DFT results

With DFT-r2SCAN, we obtain for cubic TaCoSi [F-43m] a total magnetic moment per atom of 0.00 Bohr magnetons per atom.
Calculations on trigonal Ru3Pt [P-3m1] with DFT-r2SCAN yield a total magnetic moment per atom of 0.00 Bohr magnetons per atom.
Calculations on orthorhombic NiInSn2 [Cmce] with DFT-r2SCAN yield a total magnetic moment per atom of 0.00 Bohr magnetons per atom.
With DFT-r2SCAN, we obtain for monoclinic Pr2Co2Al [C2/c] (remark: 4f moments left out) a total magnetic moment per atom of 0.00 Bohr magnetons per atom.
Calculations on tetragonal Ru3Al2Te [P4/nmm] with DFT-r2SCAN (remark: the magnetic order is undecided) yield a total magnetic moment per atom of 0.15 Bohr magnetons per atom.
Calculations on rhombohedral Cu5Sb2 [R-3m] with DFT-r2SCAN yield a total magnetic moment per atom of 0.00 Bohr magnetons per atom.
Calculations on monoclinic Gd3BiO6 [C2/m] with DFT-r2SCAN (remark: the magnetic order is undecided) yield a total magnetic moment per atom of 0.23 Bohr magnetons per atom.
With r2SCAN+rVV10, we obtain for triclinic CsLi2TlTiO4 [P-1] a total magnetic moment per atom of 0.00 Bohr magnetons per atom.
With DFT-r2SCAN, we obtain for ZrP2 [I4/mcm] a total magnetic moment per atom of 0.00 Bohr magnetons per atom.
Calculations on triclinic TlLa3Mo6O24 [P1] with r2SCANh yield a total magnetic moment per atom of 0.00 Bohr magnetons per atom.
With DFT-r2SCAN, we obtain for tetragonal Na3AuO3 [P42/mnm] a total magnetic moment per atom of 0.00 Bohr magnetons per atom.
With DFT-r2SCAN, we obtain for HfTi2Au6 [Immm] a total magnetic moment per atom of 0.00 Bohr magnetons per atom.
Calculations on Ba23Pb(BO3)8P8 [P3m1] with DFT-r2SCAN yield a total magnetic moment per atom of 0.00 Bohr magnetons per atom.
With r2SCAN+rVV10, we obtain for Ge2NbF9 [P-3c1] a total magnetic moment per atom of 0.00 Bohr magnetons per atom.
Calculations on K3NaHf2Te6 [C2/m] with r2SCAN+rVV10 yield a total magnetic moment per atom of 0.00 Bohr magnetons per atom.
With r2SCAN+U, we obtain for tetragonal Cu3MgO4 [P42/m] a total magnetic moment per atom of 0.00 Bohr magnetons per atom.
Calculations on orthorhombic LiFeTiO4 [Pnma] with r2SCAN+U yield a total magnetic moment per atom of 0.00 Bohr magnetons per atom. When LiFeTiO4 (spinel, Fd-3m) is measured, the saturation moment per atom is 0.011 μB (not the sample quenched from 1000 C).
With DFT-r2SCAN, we obtain for cubic rubidium tantalate a total magnetic moment per atom of 0.00 Bohr magnetons per atom.
With DFT-HSE06, we obtain for monoclinic BiNb3O9 [P21/m] a total magnetic moment per atom of 0.00 Bohr magnetons per atom.
Calculations on monoclinic magnesium metaniobate [C2] with DFT-PBEsol yield a total magnetic moment per atom of 0.00 Bohr magnetons per atom.
With DFT-r2SCAN, we obtain for monoclinic sodium digermanate [P21/c] a total magnetic moment per atom of 0.00 Bohr magnetons per atom.
Calculations on Na2Sn2(SO4)3 [I213] with DFT-PBEsol yield a total magnetic moment per atom of 0.00 Bohr magnetons per atom.
With DFT-r2SCAN, we obtain for monoclinic MnSc2Hf2N5 [C2/m] a total magnetic moment per atom of 0.00 Bohr magnetons per atom.
With r2SCAN+rVV10, we obtain for Ni2As2O7 [P-3] a total magnetic moment per atom of 0.00 Bohr magnetons per atom.